V$_2$OF$_4$ (P$\bar{1}$, triclinic), neutral oxygen vacancy ($\mathrm{Vac_{O}}$), cell size N$_{atoms}$ = 28; PBEsol+U; net spin moment of the cell 18 μB; largest spin moment on one atom 2.749 μB
Sn$_3$HfSSe$_7$ (P3m1, trigonal), antimony on the selenium site (SbSe) (site 4 of 7), site fraction 1/21; r2SCAN+D3(BJ) (remark: doubtful: the moment doesn't fit the electron count, so bands are partly filled on this k-mesh); net spin moment of the cell 0.750 μB; largest spin moment on one atom 0.124 μB
VPbO$_3$Cl (Pnma, orthorhombic), neutral oxygen vacancy ($\mathrm{Vac_{O}}$) (2-fold site), cell size N$_{atoms}$ = 48; r2SCAN+rVV10; net spin moment of the cell 2 μB; largest spin moment on one atom 0.390 μB
PdSiS2Se (C2/m), P substituting for Se, 1 in 6; vdW-DF-C09; net spin moment of the cell 1 μB; largest spin moment on one atom 0.442 μB
CdNiF$_6$ (R$\bar{3}$, rhombohedral), neutral nickel vacancy (VNi), cell size N$_{atoms}$ = 32; r²SCAN; net spin moment of the cell 4 μB; largest spin moment on one atom 0.695 μB
W$_6$PCl$_{17}$ (Imm2, orthorhombic), neutral chlorine vacancy (VCl) (site 2 of 8), cell size N$_{atoms}$ = 24; optB88-vdW (remark: doubtful: the moment doesn't fit the electron count, so bands are partly filled on this k-mesh); net spin moment of the cell 0.503 μB; largest spin moment on one atom 0.117 μB
chalcopyrite silver aluminum diselenide, tantalum on the aluminum site (TaAl), site fraction 1/8; GGA-PBEsol; net spin moment of the cell 1.926 μB; largest spin moment on one atom 1.007 μB
MnK$_6$Te$_4$ (P6$_3$mc, hexagonal), gallium on the manganese site (GaMn), site fraction 1/4; DFT-LDA (remark: doubtful: the moment doesn't fit the electron count, so bands are partly filled on this k-mesh); net spin moment of the cell 15.44 μB; largest spin moment on one atom 4.052 μB
GaLuB$_2$O$_5$N (P1, triclinic), dopants on mutually distant sites; r2SCAN+D3(BJ)-ATM; net spin moment of the cell 2 μB; largest spin moment on one atom 0.508 μB
aluminium sulphide (Al$_2$S$_3$) (I4$_1$md, tetragonal), neutral antisite aluminum on the sulfur sublattice (AlS) (2-fold site), cell size N$_{atoms}$ = 40; GGA-PBEsol; net spin moment of the cell 1 μB; largest spin moment on one atom 0.269 μB
Al7P2As5 (Cm), neutral As vacancy (site 3 of 5), 42-atom cell; r2SCAN+D3(BJ); net spin moment of the cell 1 μB; largest spin moment on one atom 0.074 μB
Ca2SnO4 (Pbam), Ir substituting for Sn, 1 in 4; SCAN+rVV10; net spin moment of the cell 0.999 μB; largest spin moment on one atom 0.692 μB
BiIn$_2$RuO$_8$ (Cmmm, orthorhombic), neutral oxygen vacancy (VO) (next to 1 Bi, 1 In and 1 Ru), cell size N$_{atoms}$ = 24; HSE (remark: doubtful: the cells may be in different spin or electronic states, so their differences needn't come from the stated change); net spin moment of the cell 4 μB; largest spin moment on one atom 1.711 μB
ZrCuI$_6$ (C2, monoclinic), neutral zirconium vacancy (VZr), cell size N$_{atoms}$ = 32; r2SCAN+rVV10; net spin moment of the cell 2 μB; largest spin moment on one atom 0.309 μB
CsAgBr2Cl (I4/mmm), neutral Br-on-Ag antisite (4-fold site), 30-atom cell; HSE12 (remark: doubtful); net spin moment of the cell 0.000 μB
ordered Ga$_{0.5}$Al$_{0.5}$P$_{0.75}$As$_{0.25}$ (Pm, monoclinic), neutral phosphorus vacancy (VP) (site 3 of 3), cell size N$_{atoms}$ = 32; r²SCAN (remark: doubtful); net spin moment of the cell 0.333 μB; largest spin moment on one atom 0.066 μB
WCoCa$_2$O$_6$ (P2$_1$/c, monoclinic), neutral tungsten vacancy (VW), cell size N$_{atoms}$ = 40; r²SCAN; net spin moment of the cell 14 μB; largest spin moment on one atom 2.881 μB
Cd2ZnS3 (Cm), As substituting for S (site 5 of 6), 1 in 18; vdW-DF-cx; net spin moment of the cell 0.973 μB; largest spin moment on one atom 0.415 μB
AlCoMn$_2$ (F$\bar{4}$3m, cubic), tungsten on the manganese site (WMn) (next to 4 Co and 4 Mn), site fraction 1/16; r²SCAN; net spin moment of the cell 63 μB; largest spin moment on one atom 3.799 μB
monoclinic indium digermanate, cobalt on the indium site (CoIn), site fraction 1/6; GGA-PBEsol (remark: doubtful: the run may have ended in a false, metastable or unconverged electronic or spin state); net spin moment of the cell 4 μB; largest spin moment on one atom 2.896 μB
ordered ScOCl$_{0.5}$Br$_{0.5}$, tellurium on the bromine site (TeBr) in a sheet, site fraction 1/4; r²SCAN; net spin moment of the cell 1 μB; largest spin moment on one atom 0.592 μB
LiFeTi2O6 (R3), Cd substituting for Li, 1 in 4; r2SCAN+rVV10 (remark: not the ground state); net spin moment of the cell 19 μB; largest spin moment on one atom 3.993 μB
AlSc$_3$O$_6$ (C2/m, monoclinic), neutral scandium vacancy (VSc) (6-fold site), cell size N$_{atoms}$ = 40; r²SCAN; net spin moment of the cell 3 μB; largest spin moment on one atom 0.648 μB
chalcopyrite copper indium ditelluride, bismuth on the tellurium site (BiTe), site fraction 1/16; SOGGA11 (remark: doubtful); net spin moment of the cell 0.020 μB; largest spin moment on one atom 0.002 μB
chalcopyrite copper gallium ditelluride, ruthenium on the gallium site (RuGa), site fraction 1/10; GGA-PBEsol (remark: doubtful: the moment doesn't fit the electron count, so bands are partly filled on this k-mesh); net spin moment of the cell 0.704 μB; largest spin moment on one atom 0.354 μB
CaBiO3 (R3), Te substituting for Bi (site 1 of 2), 1 in 6; AM05 (remark: doubtful); net spin moment of the cell 0.000 μB; largest spin moment on one atom 0.000 μB
A-site-ordered perovskite Mn$_4$Cu$_3$CaO$_{12}$, rhenium on the manganese site (ReMn), site fraction 1/8; r²SCAN (remark: doubtful: the run may have ended in a false, metastable or unconverged electronic or spin state); net spin moment of the cell 25.9 μB
ordered Cd$_{0.5}$Zn$_{0.5}$S$_{0.25}$Se$_{0.75}$ (R3m, rhombohedral), arsenic on the selenium site (AsSe) (next to 4 Zn), site fraction 1/12; r²SCAN (remark: doubtful: the moment doesn't fit the electron count, so bands are partly filled on this k-mesh); net spin moment of the cell 0.556 μB; largest spin moment on one atom 0.127 μB
Zn$_7$SSe$_6$ (Imm2, orthorhombic), neutral zinc vacancy (VZn) (site 3 of 4), cell size N$_{atoms}$ = 28; EV93 (remark: doubtful); net spin moment of the cell 0.303 μB; largest spin moment on one atom 0.083 μB
Cd$_2$Rb$_2$OSe$_2$ (C2/m, monoclinic), phosphorus on the selenium site (PSe), site fraction 1/8; r²SCAN; net spin moment of the cell 1 μB; largest spin moment on one atom 0.434 μB
GaSi$_3$C$_3$N (Pm, monoclinic), neutral gallium vacancy (VGa), cell size N$_{atoms}$ = 32; GGA-PBEsol (remark: doubtful: the moment doesn't fit the electron count, so bands are partly filled on this k-mesh); net spin moment of the cell 1.785 μB; largest spin moment on one atom 0.393 μB
M-carbon (C) (C2/m), neutral Li interstitial, 32-atom cell; PBEsol+D3; net spin moment of the cell 0.999 μB; largest spin moment on one atom 0.264 μB